With PET-OMAD-S (machine-learned potential), we obtain for Cu₃Li₂KP₂ (R3̄m) a Hill shear modulus of 23.00 GPa, a VRH Young's modulus of 58.39 GPa, a C11 of 73.11 GPa, a C12 of 37.09 GPa, a C13 of 29.65 GPa and a C33 of 50.73 GPa.
With EAM (force field), we obtain for Cu₅AgAl₂ (P4/mmm) a C44 of 48.49 GPa, a Poisson's ratio νH in the Hill approximation of 0.384, a longitudinal wave velocity of the polycrystalline aggregate of 4.540 km/s, a polycrystalline transverse sound velocity of 1.968 km/s and a θD^el of 274.3 K.
Calculations on Sn2STeSe2 (Cm) with r²SCAN+D3(BJ) yield a lowest optical phonon frequency at Γ (imaginary shown as negative) of 48.70 1/cm.
With PBEsol+D3, we obtain for MgCd₂S₂Te (P3m1) (remark: doubtful: the gap is so narrow that the bands may be inverted) an electron effective mass m* of 0.10 m₀.